Simulation summary

With SevenNet-l3i5 (machine-learned potential), we obtain for MoSi4W (No. 11) a formation energy of -0.44 eV/atom.